Task: estimate the RPBE on rescaled rev-vdW-DF2 geometries result for the CoAl(110) slab with one F atom substituted at the Co site 2.1 Å below its Al/Co-terminated surface (F moves off-site on relaxation) (remark: the same calculation in rev-vdW-DF2 missed its lab check on pure metals; metastable, as the impurity lies over 1 eV lower away from the site).
Answer: formation energy of substitutional F on the Co site, with μ_F from gas-phase HF − ½ H2 and μ_Co from ferromagnetic bulk Co 2.27 eV and energy of the impurity at this site relative to the same kind of site 4.1 Å deep (negative means more stable here) -0.51 eV

Q: What does r2SCAN+rVV10//rev-vdW-DF2 give for the dissociation AlCl* → Al* + Cl* on Al/Rh-terminated RhAl(110) (remark: this method puts whole depositions too far uphill)?
A: The reaction energy for separately adsorbed reactants and products is 0.82 eV.

Q: What does CCSD(T)//ωB97X-D3(BJ) give for the gas-phase dissociative electron attachment e⁻ + ICl → I + Cl⁻ (remark: not checked against measurements)?
A: The 0 K thermochemical threshold energy is -1.49 eV.

Task: estimate the scalar-relativistic PBE0 result for a free pair of neutral potassium and lead atoms (state: lowest found, energy reference: free atoms) (remark: not checked against measurements).
Answer: interatomic potential at 0.7 Å 735.4 eV, interatomic potential at 0.8 Å 449.5 eV and interatomic potential at 0.9 Å 286.7 eV

Q: What does RPBE//r2SCAN+rVV10 give for the etch step *WF4 + *F → WF5(g) (the W is an adatom, and takes F from the terrace) on W(110) with 3.5 F per nm² on its terrace (1.13 nm² cell) (remark: not checked against measurements; the open-shell product is less sure; the reference surface isn't in its lowest form; the surface rearranged as it relaxed)?
A: The reaction energy including product desorption is 2.97 eV, the energy change on desorption of the gaseous product is 2.33 eV and the product desorption energy, starting from its lowest-energy adsorption mode found is 2.38 eV.

Task: estimate the r2SCAN+rVV10 result for polar Pca2₁ HfO2 with anion-site N at 3.12% and charge-compensating O vacancies at 1.56% of the O sites ((111) film, ε_biaxial = 0%, Hf32O61N2 per cell, monodomain, long axis ∥ x_1, P (vs. fluorite) along +x_3) (remark: not checked against measurements).
Answer: elastic constant C44 93 GPa, elastic constant C55 93 GPa and elastic constant C66 130 GPa

Q: What does B2GP-PLYP-D3(BJ)//ωB97X-D3(BJ) give for the gas-phase ion-pair formation e⁻ + Zn(dmae) → Zn⁺ + dmae⁻ + e⁻ (dmae: 2-dimethylaminoethoxo) (remark: not checked against measurements)?
A: The 0 K thermochemical threshold energy is 9.28 eV.

Q: What does rev-vdW-DF2 give for the reaction CCN* → C2* + N* on Si-terminated NiSi2(111) (remark: the surface itself rearranges; a much lower path may exist)?
A: The C-N separation at the saddle point for the dissociating bond is 2.06 Å, the imaginary frequency of the transition state (magnitude, rigid slab) is 370 1/cm, the total net Bader charge of the adsorbed species in the TS geometry is -3.32 e and the ZPE difference between transition state and initial state is -0.06 eV.

Q: What does HSE give for Se-substitutional Sn in freestanding ML 1T-SnSe2 (remark: such values missed their lab check)?
A: The charge-state transition level (2-/-) referenced to the VBM is 2.09 eV, the charge-state transition level (2-/-) under the CBM is -0.57 eV and the (-1/-2) charge transition level relative to the vacuum level is -4.49 eV.

Q: What does rev-vdW-DF2 give for AlCl/IrAl(110), Al/Ir-terminated surface (periodic surface cell of 1.02 square nanometres) (remark: the surface itself rearranges; a forced packing, past saturation)?
A: The electron work function at a surface coverage of 10.8 nm⁻² is 4.99 eV.

Q: What does r2SCAN+rVV10 give for tricarbonyl(trimethylenemethane)ruthenium adsorbed on clean (010) surface of orthorhombic NiSi (Pnma, b < a and b < c) (1.13 nm² periodic slab model) (remark: a lower, reacted state exists; the adsorbed molecule has a nearly broken bond; the slab has a lower form)?
A: The change in the cell's dipole moment on adsorption (positive if its positive end points outward) is 0.20 e Å, the work function change upon adsorption is -0.32 eV, the zero-point vibrational energy correction to E_ads is -0.01 eV and the entropy change upon adsorption within the harmonic approximation, T = 250 °C, p = 1 bar is -221 J/(mol K).

Task: estimate the r²SCAN result for Al solute at the Σ7(21-30)[0001] STGB in hcp Ru (0.61 nm² per solute atom) (remark: not checked against measurements; the host has moments that may be an artifact).
Answer: solute segregation energy at the as-cleaved fracture surface, no redistribution to more stable sites, relative to a substitutional site in bulk Ru (negative means attraction to the surface) -1.12 eV

Q: What does HSE06 on r2SCAN+rVV10 geometries give for the WSSe/MoSe2 van der Waals bilayer (AbA BcB, upper layer ordered Se-W-S from the interface) (stacking listed bottom to top, anions in uppercase, layers strained to a common in-plane lattice constant) (remark: not checked against measurements)?
A: The VBM at Γ relative to the vacuum level above is -6.072 eV, the layer 1 contribution to the VBM (layers counted from the bottom) is 14 %, the layer 2 contribution to the VBM (layers counted from the bottom) is 86 %, the CBM at 0.55 of Γ→K vs. vacuum (top surface) is -4.389 eV, the layer 1 contribution to the CBM (layers counted from the bottom) is 87 % and the layer 2 contribution to the CBM (layers counted from the bottom) is 13 %.

Q: What does r2SCAN+rVV10//rev-vdW-DF2 give for a N(CH3)2 overlayer on the Si-terminated (011) face of PtSi (b < a < c axis setting) (periodic surface cell of 1.58 square nanometres) (remark: not checked against measurements)?
A: The integral formation energy per adsorbate at 5.1 nm⁻² coverage, vs. CH4(g), NH3(g) and H2(g) is 0.62 eV.

Task: estimate the r²SCAN result for Ni replacing Al in zirconium trialuminide (I4/mmm, no. 139) (Al on 4d in the ideal crystal, tetragonal D0_23 polymorph).
Answer: defect relaxation volume (200-site supercell) -4.8 Å^3, minimum interatomic distance between the defect atom and Al 2.73 Å and Bader charge of the Ni defect atom -1.12 e

Q: What does r2SCAN on r2SCAN+rVV10 geometries give for an O atom (bonded to O and Al of the surface) of adsorbed atomic O on bare, unpassivated amorphous Al2O3 (adsorption density 0.90 nm⁻²) (remark: one small patch, and a learned potential made the glass; less sure, as electrons probably drifted into a level that the hole pulls down)?
A: The net Bader charge of the core-ionized oxygen atom, core-hole charge included is -0.35 e and the extra electrons in the adsorbate's Bader volumes with the core hole relative to the ground state (overestimate of charge transfer) is 0.63.

Task: estimate the one-shot HSE06 on r2SCAN+rVV10 orbitals and geometries result for an unsupported 2-cation-layer (111) slab cleaved from ferroelectric o-HfO2 (Pca21) (polarization along c, 1 OH⁻ adsorbed on the positive surface and 1 H⁺ on the negative surface per 45 Å² cell) (remark: not checked against measurements; sensitive to the arrangement of H).
Answer: change in ionization potential relative to the bare film (from the bulk VBM, averaged over both surfaces) -0.38 eV

Q: What does r2SCAN+rVV10 give for a Hf atom (in Cl2H2HfN; bonded to N and 2 Cl, and to 2 O of the surface) of the adsorbed product of the step O-HfCl3* + NH3 → O-HfCl2(NH2)* + HCl (earlier: HfCl4 binds at O-H and loses Cl as HCl) on hydroxylated α-cristobalite SiO2(101) (single silanols, 4.9 OH/nm²) (adsorption density 0.61 nm⁻²) (remark: the product may have lower forms)?
A: The d(Hf–N) is 2.05 Å, the shortest Hf–Cl bond length is 2.33 Å, the distance from Hf to its farthest bonded Cl neighbor is 2.39 Å, the distance from Hf to the nearest surface O atom is 1.93 Å, the largest Hf(adsorbate)–O(surface) bond distance is 2.37 Å and the height along the surface normal, measured from the adsorbate-free slab's topmost heavy atom is 1.3 Å.

Task: estimate the r2SCAN+rVV10 result for the reaction Mo(CO)6 → MoC6O6(NH2)* (in which the surface's Si-N bond parts, with what it took from the surface in brackets) at a full inhibitor layer of butanoic acid (bound by nPrCOOH + NH2* → C4H7O2* + NH3; 4.3 per nm²), less one molecule per cell, on non-crystalline Si3N4 with 4.3 surface NH2 and 4.3 surface NH per square nanometer (1.16 nm² periodic slab model) (remark: not checked against measurements; its edge-sharing tetrahedra may be unusually reactive; one patch of a glass that a learned potential made; the slab has a lower form).
Answer: transition-state level, with the zero of energy at the separated reactants 1.14 eV, barrier height measured from the adsorbed state 1.79 eV, change in transition-state energy due to the inhibitor (inhibited − uninhibited, most favorable site on each) 0.15 eV and reaction energy from the separated reactants to the adsorbed products -0.40 eV

Q: What does B2GP-PLYP-D3(BJ)//ωB97X-D3(BJ) give for the gas-phase electron–BOCl2 collision process yielding the BCl2⁺ fragment ion, a neutral O atom and 2 free electrons (remark: not checked against measurements)?
A: The 0 K thermochemical threshold energy is 13.00 eV.

Q: What does DD-PBE0 give for oxygen vacancy in amorphous indium–zinc oxide (In:Zn atomic ratio 1:3) (realization no. 5 of the 153-atom cell, electron chemical potential at the CBM, atomic reference ½O2) (remark: a learned potential made the glass; not checked against measurements)?
A: The E_f + Em (lowest formation energy, long-range migration barrier), q = +2 is 3.93 eV.

Task: estimate the scalar-relativistic r2SCAN result for an isolated pair of neutral V and Cs atoms (lowest electronic state found, classical scattering by the repulsive part of the potential, V striking Cs at rest, by laboratory energy) (remark: not checked against measurements).
Answer: nuclear stopping power per unit atomic number density at 138 eV 264 eV Å², nuclear stopping power per unit atomic number density at 415 eV 482 eV Å², nuclear stopping power per unit atomic number density at 1383 eV 829 eV Å² and nuclear stopping power per unit atomic number density at 4150 eV 1290 eV Å²

Q: What does transition-state theory on optB88-vdW//r2SCAN+rVV10 give for GeH4 adsorbed on H-terminated Si(110) (one H per top-layer Si atom) (lateral cell area 1.25 nm², under 10 Pa of gas) (remark: not checked against measurements)?
A: The log10(equilibrium coverage) of the molecularly adsorbed species at 250 °C, as a fraction of sites and with reactions neglected is -8.2.

Task: estimate the ωB97M-V//ωB97X-D3(BJ) result for gaseous CBr3I (name: tribromoiodomethane).
Answer: I 5p contribution to the hole orbital after ionisation without geometry relaxation 79 %, Br 4p contribution to the hole orbital after ionisation without geometry relaxation 21 % and r_rms of the orbital vacated on vertical ionisation 2.0 Å